[GGA-PBEsol] Fe2InSi (P4/mmm), no spin: length of lattice vector a = 2.829 Å, c lattice constant = 6.244 Å, crystallographic density Dx = 8.460 g/cc, average nearest-neighbor distance ⟨dNN⟩ = 2.460 Å
[PBEsol+U] hafnium germanate (Cm, No. 8): theoretical band gap Eg = 2.43 eV
[r²SCAN] Ba1 F2 Li2 S2 Sr1 (P4mm, No. 99): mh* (harmonic average over directions) = 1.082 m_e
[PET-OMAD-S (machine-learned potential)] Y3NbO7 (Cmcm), +2.4% biaxial strain in the (001) plane: mean atomic volume = 13.2 Å³ per atom
[r²SCAN] Zr4MnPdP2 (Pm): formation enthalpy = -0.95 eV/atom
[GGA-PBEsol] KTiCl3 (P63/mmc) (remark: doubtful): magnetization M = 0.23 Bohr magnetons per atom
[GGA-PBEsol] Cu3 Ti1 (Fm-3m, No. 225): formation enthalpy = -0.08 eV/atom
[LDA] Cs2 Hg1 S4 Sn1 (C2, No. 5): conduction-band effective mass = 0.34 m_e
[LDA] Fe1 Mn1 S2 (P-4m2, No. 115) (remark: doubtful): lowest zone-center optical phonon frequency (negative if imaginary) = 242.1 1/cm
[GGA-PBEsol] Cs2 Ge1 Se4 Zn1 (P4/nbm, No. 125): conduction-band effective mass = 0.54 m_e
[LAK] Ag2 Al4 Cu1 (R3m, No. 160), -3% equibiaxial strain in (0001): theoretical band gap Eg = 0.00 eV
[GGA-PBEsol] Rb2CuNiCl6 (P-3m1): DOS near EF (about ±0.2 eV) = 0.419 states/eV per atom, spin polarization ratio near the Fermi energy = 87.63 %, largest on-site spin moment = 1.286 μ_B
[r²SCAN] Au1 Lu2 O6 Sc1 (P-1, No. 2): mean atomic volume = 12.5 Å³ per atom
[GGA-PBEsol] RuAgCo (P3m1) (remark: doubtful): formation enthalpy = 0.32 eV/atom
[r²SCAN] Al5 Rh1 Zr1 (P4/mmm, No. 123), -1.6% equibiaxial strain in (100): DOS near EF (about ±0.2 eV) = 0.293 states/eV per atom, energy difference ΔE with respect to the unstrained lattice = 8.402 meV atom⁻¹, average in-plane normal stress (+ tensile, − compressive) = -4.984 GPa
[GGA-PBEsol] YFeIn (C2/m), at 4 GPa: mean atomic volume = 19.5 Å³ per atom
[r²SCAN] YLuAl2O6 (P-3m1), +1% uniaxial strain along [1-100]: theoretical min. direct gap = 4.606 eV
[HSE] Cu1 Li1 O4 S1 (I-4, No. 82): theoretical min. direct gap = 4.120 eV
[r²SCAN] Au1 Pd1 Tl1 Zr1 (F-43m, No. 216): incompressibility = 137 GPa
[r²SCAN] Ag1 La3 N3 (P4/mmm, No. 123): single-crystal elastic constant C33 = 236.9 GPa, single-crystal elastic constant C44 = 52.86 GPa, νH = 0.277, polycrystalline longitudinal sound velocity = 5.224 km/s, isotropic aggregate VS = 2.901 km/s, Debye temperature ΘD from the average sound velocity = 363.1 K
[HSE] Ag1 Ca2 O6 Ru1 (R3, No. 146): largest on-site spin moment = 1.314 μ_B
[rev-vdW-DF2] BaTaP2 (R-3m) (remark: doubtful: it includes the strain energy of another functional's geometry): formation enthalpy = -0.82 eV/atom
[LDA] Sc3Al (Pm-3m), on the lattice of Sc3Sn: single-crystal elastic constant C44 = 48.78 GPa, νH = 0.217, polycrystalline longitudinal sound velocity = 5.989 km/s, isotropic aggregate VS = 3.602 km/s, Debye temperature ΘD from the average sound velocity = 429.0 K
[LDA] Al3 Ni2 Ru1 (P-3m1, No. 164), +1.5% equibiaxial strain in (11-20): DOS near EF (about ±0.2 eV) = 0.513 states/eV per atom
[GAM] Au1 K5 O2 Pt1 (P4/mmm, No. 123): incompressibility = 21 GPa
[GGA-PBEsol] RbCrSe2O8 (P-3): formation enthalpy = -1.21 eV/atom
[r²SCAN] In2BiSe (P4/mmm): length of lattice vector a = 4.308 Å, c lattice constant = 6.029 Å, crystallographic density Dx = 7.681 g/cc, average nearest-neighbor distance ⟨dNN⟩ = 3.015 Å
[LDA] Cu3 Mo1 (Pmmn, No. 59), using the MoNi3 cell parameters: theoretical band gap Eg = 0.00 eV
[GGA-PBEsol] F6 Ga1 Tl1 (R-3, No. 148), using the InGaF6 cell parameters: GH = 24.01 GPa, isotropic Young's modulus in the Voigt–Reuss–Hill (VRH) scheme = 58.21 GPa, single-crystal elastic constant C11 = 59.42 GPa, single-crystal elastic constant C12 = 2.08 GPa, single-crystal elastic constant C13 = 32.76 GPa
[rSCAN] face-centered cubic ruthenium, -1% equibiaxial strain in (111): DOS near EF (about ±0.2 eV) = 1.023 states/eV per atom, average electron speed at the Fermi level = 7.183 10⁵ m/s, energy difference ΔE with respect to the unstrained lattice = 6.361 meV atom⁻¹, average in-plane normal stress (+ tensile, − compressive) = -7.706 GPa
[evGW@r2SCAN] Br6 Mg1 Mn1 (P312, No. 149): theoretical band gap Eg = 1.86 eV
[SG4] Ca3 Nb2 O8 (R-3m, No. 166): conduction-band effective mass = 0.47 m_e